First-principles data

1. Ba4InSbO8 [Cmmm, orthorhombic]: HSE computed min. direct gap 4.35 eV, computed energy gap including spin-orbit interaction 4.21 eV
2. Ba2MgSeO6 [Fm-3m, cubic]: the study of doping limits (r2SCAN, against HSE06's band edges) p-type doping limit above the VBM 0.96 eV, n-type Fermi-level limit below EC 0.67 eV
3. Ho2NiAl8 [P4/mmm], (112) surface, no spin: r²SCAN work function 4.04 eV
4. MgB2C2 [Pnnm, orthorhombic]: r²SCAN net magnetic moment μ 0.00 Bohr magnetons per atom
5. SrCaTiNbO6 [F-43m, cubic]: r2SCAN+rVV10 net magnetic moment μ 0.00 Bohr magnetons per atom
6. Cd2Sn2SbAs3 [C2, monoclinic], H_i center: a hydrogen-like model (on r2SCAN+rVV10's band mass) (remark: a hydrogen-like estimate) donor level below the CBM (HSE06) 0.00 eV, HSE06-calculated depth ΔE of the deepest defect level from the closer of Ec and Ev 0.00 eV
7. hR6-CaSi2: r2SCAN+rVV10 compression modulus 68 GPa
8. Zn3Te2Se [Cc]: r²SCAN ΔEf -0.65 eV per atom
9. calcium zinc nitride (Ca2ZnN2) [I4/mmm, tetragonal]: r²SCAN minimum anti-site pair energy 3.70 eV
10. intermetallic Fe7Al12 [P-1, triclinic]: r²SCAN calculated density 4.61 g/cm^3, decomposition energy (negative if stable) 23 meV/atom, cohesive energy 4.22 eV per atom, D(EF) 0.38 per eV per atom
11. molybdenum oxide (Mo9O26) [P2/c, monoclinic], (001) facet: r²SCAN surface energy per unit area 0.87 J/m^2
12. indium aluminum selenide (InAlSe3) [P61, hexagonal]: the study of doping limits (r2SCAN+rVV10, against HSE06's band edges) n-type Fermi-level limit below EC 0.16 eV, p-type doping limit above the VBM 0.48 eV
13. Hg4ZnTeSe4 [I-4m2, tetragonal]: r2SCAN+rVV10 ΔEf -0.31 eV per atom
14. bismuth iridium oxide (Bi5Ir2O12) [C2/m, monoclinic], compare: mixture: LDA against the same mixture relaxed again formation energy with respect to competing phases (LDA) 34 meV/atom
15. hafnium tantalum silicide (HfTa11Si24) [C2, monoclinic], (110) facet: r²SCAN surface energy per unit area 2.12 J/m^2
16. AgCuHgGeS4 [I-4]: HSE computed energy gap 1.04 eV